Calculated properties

Compound & Space group & Case & Method & Remark & Result & measured \\
\hline
KTi₂CP & P4mm & (110) plane strained biaxially by -2.25%, remaining dimensions unchanged & PBE & doubtful & N(E) within ~0.2 eV of EF 0.311 states/eV per atom & - \\
Ta₂Nb₃N₅ & P6̄m2 & (0001) plane strained biaxially by +1.2% & PBE & doubtful & N(E) within ~0.2 eV of EF 0.088 states/eV per atom & - \\
CuHfTiAs₃ & Pmm2 & - & PBEsol & - & N(E) within ~0.2 eV of EF 0.472 states/eV per atom & - \\
CaYNH2 & P-6m2 & on the lattice of CaScNH2 & rev-vdW-DF2 & - & N(E) within ~0.2 eV of EF 0.416 states/eV per atom & - \\
fcc platinum & - & - & PBEsol & - & N(E) within ~0.2 eV of EF 1.781 states/eV per atom; mean magnitude of the group velocity on the Fermi surface 4.320 10⁵ m/s; arithmetic mean of the Voigt and Reuss shear moduli 63.31 GPa; modulus of elasticity (Hill average) 176.8 GPa; elastic constant C11 350.8 GPa; elastic constant C12 251.8 GPa & shear modulus = 63.12 GPa (298 K), Young's modulus = 168 GPa (isotropic), C11 = 346.7 GPa (single crystal, 300 K), C12 = 251 GPa (cubic, single crystal, 298 K) \\
TaSi₃C₂Ge₂ & P3m1 & 12 GPa & PBEsol & - & N(E) within ~0.2 eV of EF 0.382 states/eV per atom & - \\
V2O5 & I4/mmm & on the lattice of Ta2O5 & PBE & - & N(E) within ~0.2 eV of EF 0.376 states/eV per atom; maximum local spin moment 0.208 μB & - \\
chromium monosilicide & P2₁3 & - & r²SCAN & - & N(E) within ~0.2 eV of EF 0.967 states/eV per atom & - \\
W4Mo & Fmmm & - & LDA (VWN) & - & N(E) within ~0.2 eV of EF 0.519 states/eV per atom & - \\
NbWS₃Te & P3m1 & (0001) plane strained biaxially by -3%, remaining dimensions unchanged & PBE+D3(BJ) & - & N(E) within ~0.2 eV of EF 0.352 states/eV per atom; direction-averaged in-plane stress σip (positive for tension) -6.951 GPa & - \\
GdScFe₄ & F4̄3m & - & PBE & not the ground state & N(E) within ~0.2 eV of EF 0.984 states/eV per atom; spin polarisation of the electronic states near the Fermi level -4.66 %; maximum local spin moment 6.758 μB & - \\
Ti & P6/mmm & - & PBEsol & doubtful: the average over energy may be far from the value at the Fermi level itself, and can even change the other way & N(E) within ~0.2 eV of EF 0.968 states/eV per atom & - \\
BaPd₂PAs & P4/mmm & (001) plane strained biaxially by +3%, remaining dimensions unchanged & PBEsol & doubtful & N(E) within ~0.2 eV of EF 0.333 states/eV per atom & - \\
half-Heusler MgCuBi & - & (110) plane strained biaxially by +2.25% & revPBE & - & N(E) within ~0.2 eV of EF 0.205 states/eV per atom; mean magnitude of the group velocity on the Fermi surface 7.427 10⁵ m/s & - \\
Sr₂NbWO₆ & P4/m & 12 GPa & PBEsol & - & N(E) within ~0.2 eV of EF 0.231 states/eV per atom & - \\
HfNb₄N₅ & I4/mmm & 3 GPa & PBE & - & N(E) within ~0.2 eV of EF 0.372 states/eV per atom & - \\